Task: estimate the PBE+D3(BJ) result for a neutral Se interstitial in SeS<sub>2</sub> (space group C2) (24-site supercell).
Answer: largest shift of a host atom 1.571 Å

Task: estimate the GGA-PBEsol result for the (100) In<sub>2</sub>AlP<sub>3</sub> surface (space group I-4m2) (6.1-Å-thick slab).
Answer: surface energy 0.84 J/m²